rev-vdW-DF2 run on MoSO6 [Pmn21], under 1 GPa pressure finished: lattice parameter along the a axis = 3.075 Å, b = 16.54 Å, cell parameter along the c axis = 4.135 Å, mass per unit volume = 3.537 g/cc, avg. NN distance r_NN = 1.637 Å, shortest Mo nearest-neighbour distance = 1.695 Å